Simulation summary

1. amorphous Al2O3 with a surface OH density of 7.2 nm⁻², surface Al atom (bonded to 6 O; 3.5 Å below the adsorbate-free surface's top heavy atom) beside intact adsorbed CH2, surface coverage 0.90 nm⁻²: r²SCAN ΔSCF on r²SCAN+rVV10 geometries (remark: one small patch, and a learned potential made the glass; the surface is metastable, as it has a lower form; at best metastable, as a reacted form is lower; a bond of the surface opens) Al 2p3/2 chemical shift referenced to the substrate's own Al 2p3/2 line -0.02 eV, ΔBE_initial(Al 2p3/2) vs. substrate peak -0.11 eV, final-state (screening) contribution to the Al 2p3/2 binding energy shift from the substrate line 0.09 eV